DFT results

Compound	Case	Functional	Remark	Energy of the segregated solute minus that of the solute on a substitutional site in bulk Cu [eV]
Ti at the Σ9 symmetric tilt grain boundary with [1-10] tilt axis and (114) habit plane in fcc Cu	solute replacing Cu at 3.6 Å from the GB plane, coverage of 1 atom per 1.08 nm²	r2SCAN	this method missed its lab check	-0.10